DFT results

MgO (halite structure), (001) thin film with in-plane lattice fixed to that of VN, I4/mmm structure, pseudocubic frame with a ≤ b by PBEsol on r²SCAN+rVV10 geometries (remark: not checked against measurements) → average magnesium Born charge along a 1.94 e, mean Born effective charge Z*_bb of Mg 1.94 e, avg. Mg Born effective charge (BEC, cc component) 1.97 e, average oxygen Born charge along a -1.94 e, mean Born effective charge Z*_bb of O -1.94 e, avg. O Born effective charge (BEC, cc component) -1.97 e
amorphous In-Ga-Zn oxide (In:Ga:Zn = 4:2:3), O atom (bonded to 1 In, 1 Ga and 2 Zn; 3.80 Å from the defect) at interstitial H (charge +1; as a hydroxyl; nearest metals Ga at 2.4 Å, Zn at 2.5 Å, In at 2.5 Å, Zn at 2.7 Å and In at 2.7 Å) by HSE06 on r²SCAN geometries (remark: such values missed their lab check; a learned potential made the glass) → ¹⁷O C_Q 2.60 MHz
methylated amorphous SiO2 (a model of SiOCH), with 2.8 Si-CH3 and 1.4 OH per nm², reaction C5HF6O2* + H2 → Hhfac + H* at a full inhibitor layer of hexafluoroacetylacetone (enol) (bound by Hhfac + OH* → C5HO2F6* + H2O; 0.7 per nm²), 1.45 nm² cell, gas at 10 Pa by transition-state theory on HSE06-D3(BJ)//r²SCAN+rVV10 (remark: r2SCAN+rVV10 missed its lab check on layers' densities and losses; one patch of a glass that a learned potential made; the slab may have a lower form) → log10 of the net turnover frequency in s⁻¹ at 150 °C, neglecting competing reactions -19.1, log10 of the net turnover frequency in s⁻¹ at 250 °C, neglecting competing reactions -15.1, log10 of the net turnover frequency in s⁻¹ at 350 °C, neglecting competing reactions -12.5, log10 of the net turnover frequency in s⁻¹ at 450 °C, neglecting competing reactions -10.5
low-density a-InGaZnO₄ model with ρ = 4.75 g·cm⁻³, O atom (bonded to 2 In and 1 Zn; 3.11 Å from the defect) at an O vacancy (charge 0; the missing O was bonded to 2 In and 1 Ga; nearest metals In at 1.7 Å, Ga at 1.7 Å, In at 1.8 Å, Zn at 3.4 Å and In at 3.8 Å) by r²SCAN (remark: such values missed their lab check; a learned potential made the glass; the sign means little, as η is near 1) → ¹⁷O C_Q 4.35 MHz, EFG asymmetry parameter η 0.90